Calculated properties

Task: estimate the r2SCAN+rVV10 result for a shorted capacitor of polar (Pca21) Hf0.5Zr0.5O2 (111) between Pt(111) electrodes (6 cation planes thick, ordered alloy, fcc Pt strained to fit the film, abrupt single-domain model, polarization counted from cubic fluorite, with 1/2 O removed and 1/2 N added for each outermost cation at its top interface, polarized toward the top interface) (remark: not checked against measurements).
Answer: bulk value of the average out-of-plane cation–anion polar shift 0.17 Å

Task: estimate the r2SCAN+rVV10 result for a short-circuited RhAl/PbZr$_{0.5}$Ti$_{0.5}$O$_{3}$/RhAl (001) heterostructure with Rh-terminated RhAl and with PbZr$_{0.5}$Ti$_{0.5}$O$_{3}$ in the tetragonal P4mm phase (17 cation planes thick, ending in PbO, ordered alloy, CsCl-type RhAl strained to fit the film, abrupt single-domain model) (remark: not checked against measurements).
Answer: bulk value of the average out-of-plane cation–anion polar shift 0.42 Å

Task: estimate the r2SCAN+rVV10 result for a shorted capacitor of polar (Pca21) Hf0.5Zr0.5O2 (001) between W(110) electrodes (8 cation planes thick, ordered alloy, bcc W strained to fit the film, single domain, polarization counted from cubic fluorite, with Ga in place of all the outermost cations and 1/2 O removed for each outermost cation at its top interface, polarized toward the top interface) (remark: not checked against measurements).
Answer: bulk value of the average out-of-plane cation–anion polar shift 0.29 Å

Task: estimate the r2SCAN+rVV10 result for a shorted capacitor of wurtzite Al0.67Sc0.33N (0001) between Ti-ended TiN(111) electrodes (8 cation planes thick, ordered alloy with zigzag chains of the rarer cation, rock-salt TiN strained to fit the film, single domain, with Y in place of all the outermost cations at its top interface, polarized toward the top interface) (remark: not checked against measurements).
Answer: bulk value of the average out-of-plane cation–anion polar shift 0.50 Å

Q: What does r2SCAN+rVV10 give for a shorted capacitor of wurtzite Al0.67Sc0.33N (0001) on Pt(111) and under W(110) (8 cation planes thick, ordered alloy with zigzag chains of the rarer cation, fcc Pt and bcc W strained to fit the film, abrupt single-domain model, polarized toward the top interface) (remark: not checked against measurements)?
A: The bulk value of the average out-of-plane cation–anion polar shift is 0.50 Å.